Formula & Space group & Functional & Remark & Result \\
\hline
trigonal TiTe2 (0001)/cubic KCl (100) & - & r2SCAN+rVV10 with HSE06 band edges & this method failed a lab check: a barrier's change between two metals on one substrate & φ_Bn 4.03 eV; φ_Bp 2.56 eV \\
cubic MgAu (110)/rhombohedral YOF (0001) stack & - & r2SCAN+rVV10 & - & minimum atom–atom distance between film and substrate 2.08 Å; interface dipole Δ 1.31 eV \\
rhombohedral LiCoO2 (0001)/hexagonal WSe2 (0001) stack & - & r2SCAN+rVV10 & - & work of separation 0.430 J/m²; minimum atom–atom distance between film and substrate 2.86 Å; interface dipole Δ -1.43 eV \\
HfTa in contact with amorphous Al2O3 & - & r²SCAN & a learned potential made the glass & Φ_m of the separated electrode 3.54 eV; work of separation with slabs frozen at the interface geometry 3.71 J/m² \\
Pm-3m SrTiO3(110) on Pna21 CdP2(100) & - & r2SCAN+rVV10 & - & work of separation 0.823 J/m²; minimum atom–atom distance between film and substrate 2.22 Å; interface dipole Δ -0.373 eV \\
Pm-3m RuAl(110) on I4/mmm Sr2TiO4(001) & - & r2SCAN+rVV10 with HSE06 band edges & this method failed a lab check: a barrier's change between two metals on one substrate & φ_Bn 0.392 eV; φ_Bp 3.14 eV \\
TiMo5 & C2/m & r²SCAN & - & atomic volume 15.6 Å³ per atom \\
orthorhombic Sr2Sn (101)/TiO2 (101) (P42/mnm) heterojunction, fit 2 & - & r2SCAN+rVV10 with HSE06 band edges & - & VBO (film relative to the substrate) 2.57 eV; CBO (film relative to the substrate) -0.279 eV \\
cubic Pd16S7 (110)/face-centered cubic Al (111) stack & - & r2SCAN+rVV10 & - & work of separation 3.21 J/m²; minimum atom–atom distance between film and substrate 2.33 Å; work function of the film minus that of the substrate 0.851 eV \\
I4/m Nb5Te4(110) on Pnma GdGaO3(001) & - & r2SCAN+rVV10 with HSE06 band edges & this method failed a lab check: a barrier's change between two metals on one substrate; 4f levels left out & φ_Bn 2.56 eV; φ_Bp 3.26 eV \\
LaTiGe3 (10-10) surface & P63/mmc & r²SCAN & - & WF 4.09 eV \\
cubic BAs (110)/tetragonal AgTaF6 (102) heterojunction & - & r2SCAN+rVV10 with HSE06 band edges & - & VBO (film relative to the substrate) 2.64 eV; CBO (film relative to the substrate) -0.804 eV \\
monoclinic Bi2O3 (010)/rhombohedral GeSb2Te4 (0001) stack & - & r2SCAN+rVV10 & - & work of separation 0.274 J/m²; minimum atom–atom distance between film and substrate 3.09 Å; interface dipole Δ -0.200 eV \\
B1 NdS (100)/tetragonal Sr2TiO4 (001), fit 2 & - & r2SCAN+rVV10 with HSE06 band edges & this method failed a lab check: a barrier's change between two metals on one substrate; 4f levels left out & φ_Bn 0.0908 eV; φ_Bp 3.44 eV \\
fcc Cu (100)/cubic Cu3NbS4 (100), fit 2 & - & r2SCAN+rVV10 with HSE06 band edges & this method failed a lab check: a barrier's change between two metals on one substrate & φ_Bn 0.663 eV; φ_Bp 1.92 eV \\
Fd-3m TiW(111) [bcc (111)] on P63/mmc Zr2InN(0001) & - & r2SCAN+rVV10 & - & work of separation 4.22 J/m²; minimum atom–atom distance between film and substrate 2.62 Å; work function of the film minus that of the substrate -0.273 eV \\
cubic CaS (100)/monoclinic TaON (111) stack & - & r2SCAN+rVV10 & - & work of separation 0.724 J/m²; minimum atom–atom distance between film and substrate 2.27 Å; interface dipole Δ -0.575 eV \\
monoclinic ScNbO4 (11-1)/monoclinic SrNb2O6 (011) heterojunction & - & r2SCAN+rVV10 with HSE06 band edges & - & VBO (film relative to the substrate) -0.591 eV; CBO (film relative to the substrate) 0.0350 eV \\
hexagonal ZnO (10-10)/monoclinic ScTaO4 (010) heterojunction & - & r2SCAN+rVV10 with HSE06 band edges & - & VBO (film relative to the substrate) 1.15 eV; CBO (film relative to the substrate) -2.12 eV \\
tetragonal MoO2 (100)/orthorhombic perovskite BaTiO3 (100) stack & - & r2SCAN+rVV10 & this method failed a lab check: work of separation & work of separation 0.546 J/m² \\
PtGe on ZnS(110) & - & r2SCAN with HSE06 band edges & this method failed a lab check: a barrier's change between two contacts on one III–V crystal; this method failed a lab check: a barrier's change between two nitrides or other such compounds on Si or Ge & φ_Bn 1.57 eV; φ_Bp 1.78 eV \\
P4/mmm Ba2Nb5O9(001) on Fm-3m Al(110), fit 3 & - & r2SCAN+rVV10 & - & work of separation 1.24 J/m²; minimum atom–atom distance between film and substrate 1.90 Å; work function of the film minus that of the substrate -1.37 eV \\
bilayer with AlOCl on top of WTeSe & - & r2SCAN+rVV10 & - & interlayer binding energy 13.0 meV/Å^2; interfacial distance 3.46 Å; interface dipole Δ -0.0992 eV \\
orthorhombic PdSe2 (001)/zinc-blende BN (100) stack & - & r2SCAN+rVV10 & - & work of separation 0.492 J/m²; minimum atom–atom distance between film and substrate 2.17 Å; interface dipole Δ -0.564 eV \\